RPBE gives iron at the Σ9 (114)[1-10] symmetric tilt grain boundary in bcc molybdenum (one impurity atom per 0.84 nm²) (remark: only its sign in r2SCAN was checked against measurements) a Rice-Wang change in work of separation per solute atom, solute at its most stable site on either fracture surface (negative if embrittling) of 0.12 eV. RPBE predicts that Ta at the Σ9 (221)[1-10] symmetric tilt grain boundary in fcc Cu (one solute atom per 0.77 nm²) (remark: only its sign in r2SCAN was checked against measurements) has a Rice-Wang change in work of separation per solute atom, solute left in its as-cleaved position (negative if embrittling) of 0.83 eV.